Calculated properties

phonons at Γ and the response to a field (r²SCAN) run on cubic NaCu7Ti2Se8 (F-43m), temperature: 300, bands: hse06, carriers: electrons, doping: 19 finished: static relative permittivity supplied to AMSET = 9.2, effective polar-mode energy E_po = 20 meV
phonons at Γ and the response to a field (r²SCAN) run on AgScSe2 (P3m1), temperature: 900, bands: hse06, carriers: electrons, doping: 19 finished: static relative permittivity supplied to AMSET = 18.1, effective polar-mode energy E_po = 30 meV
phonons at Γ and the response to a field (r²SCAN+rVV10) run on Zn3Te2Se (Cc) finished: static relative permittivity supplied to AMSET = 10.1, effective polar-mode energy E_po = 27 meV
phonons at Γ and the response to a field (r²SCAN+rVV10) run on orthorhombic NaGaTe3 (Pnma), temperature: 600, bands: hse06, carriers: electrons, doping: 19 finished: static relative permittivity supplied to AMSET = 9.2, effective polar-mode energy E_po = 21 meV
phonons at Γ and the response to a field (r²SCAN) run on tetragonal Ag3Sn4SiP6 (I-42m), temperature: 900, bands: hse06, carriers: electrons, doping: 19 finished: static relative permittivity supplied to AMSET = 20.5, effective polar-mode energy E_po = 16 meV
phonons at Γ and the response to a field (r²SCAN+rVV10) run on MgCd3Se4 (P-43m) finished: static relative permittivity supplied to AMSET = 8.8, effective polar-mode energy E_po = 26 meV
phonons at Γ and the response to a field (r²SCAN) run on Mg2GeTe4 (Pnma), temperature: 900, bands: hse06, carriers: holes, doping: 19 finished: static relative permittivity supplied to AMSET = 13.0, effective polar-mode energy E_po = 27 meV
phonons at Γ and the response to a field (r²SCAN) run on zinc-blende BePo (F-43m), temperature: 600, bands: hse06, carriers: electrons, doping: 19 finished: static relative permittivity supplied to AMSET = 9.7, effective polar-mode energy E_po = 57 meV
phonons at Γ and the response to a field (r²SCAN) run on tetragonal Ag2CdSnTe4 (I-4), temperature: 300, bands: hse06, carriers: holes, doping: 19 finished: static relative permittivity supplied to AMSET = 13.7, effective polar-mode energy E_po = 17 meV
phonons at Γ and the response to a field (r²SCAN) run on cubic IrSbTe (P2_13), temperature: 900, bands: hse06, carriers: holes, doping: 19 finished: static relative permittivity supplied to AMSET = 23.3, effective polar-mode energy E_po = 24 meV
phonons at Γ and the response to a field (r²SCAN+rVV10) run on triclinic ordered Mg0.375Cd0.625Sb (P1), temperature: 900, bands: hse06, carriers: holes, doping: 19 finished: static relative permittivity supplied to AMSET = 24.0, effective polar-mode energy E_po = 13 meV
phonons at Γ and the response to a field (r²SCAN) run on monoclinic CuAu2NbTeSe3 (Cm), temperature: 600, bands: hse06, carriers: electrons, doping: 19 finished: static relative permittivity supplied to AMSET = 8.6, effective polar-mode energy E_po = 16 meV
phonons at Γ and the response to a field (r²SCAN+rVV10) run on trigonal In2GaAlSiTe4 (P-3m1) finished: static relative permittivity supplied to AMSET = 10.2, effective polar-mode energy E_po = 24 meV
phonons at Γ and the response to a field (r²SCAN+rVV10) run on cubic Na2MgSi (F-43m) finished: static relative permittivity supplied to AMSET = 24.5, effective polar-mode energy E_po = 30 meV
phonons at Γ and the response to a field (r²SCAN+rVV10) run on tetragonal CaPb4Se5 (I4/mmm), temperature: 600, bands: hse06, carriers: holes, doping: 19 finished: static relative permittivity supplied to AMSET = 86.5, effective polar-mode energy E_po = 19 meV
phonons at Γ and the response to a field (r²SCAN) run on rhombohedral Li3Zr4Ni4In3Pb (R3m), temperature: 300, bands: hse06, carriers: electrons, doping: 19 finished: static relative permittivity supplied to AMSET = 30.7, effective polar-mode energy E_po = 29 meV
phonons at Γ and the response to a field (r²SCAN+rVV10) run on cubic Au3TaTe4 (P-43m), temperature: 600, bands: hse06, carriers: holes, doping: 19 finished: static relative permittivity supplied to AMSET = 10.6, effective polar-mode energy E_po = 9 meV
phonons at Γ and the response to a field (r²SCAN+rVV10) run on rhombohedral ordered SnAs0.25P0.75 (R-3), temperature: 600, bands: hse06, carriers: holes, doping: 19 finished: static relative permittivity supplied to AMSET = 17.0, effective polar-mode energy E_po = 19 meV
phonons at Γ and the response to a field (r²SCAN+rVV10) run on triclinic ordered Mg0.75Cd0.25Sb2 (P1) finished: static relative permittivity supplied to AMSET = 11.0, effective polar-mode energy E_po = 21 meV
phonons at Γ and the response to a field (r²SCAN+rVV10) run on tetragonal Sr4PtBi2 (I-42d), temperature: 900, bands: hse06, carriers: electrons, doping: 19 finished: static relative permittivity supplied to AMSET = 29.3, effective polar-mode energy E_po = 11 meV
phonons at Γ and the response to a field (r²SCAN) run on β-Ga2O3 (C2/m) finished: static relative permittivity supplied to AMSET = 10.9, effective polar-mode energy E_po = 67 meV
phonons at Γ and the response to a field (r²SCAN) run on Zn4GeO6 (I-42d), temperature: 300, bands: hse06, carriers: electrons, doping: 19 finished: static relative permittivity supplied to AMSET = 7.8, effective polar-mode energy E_po = 59 meV
phonons at Γ and the response to a field (r²SCAN) run on monoclinic ordered BeSiAs1.5P0.5 (C2) finished: static relative permittivity supplied to AMSET = 10.4, effective polar-mode energy E_po = 55 meV
phonons at Γ and the response to a field (r²SCAN+rVV10) run on Ba3Bi4 (P213), temperature: 300, bands: hse06, carriers: holes, doping: 19 finished: static relative permittivity supplied to AMSET = 21.8, effective polar-mode energy E_po = 11 meV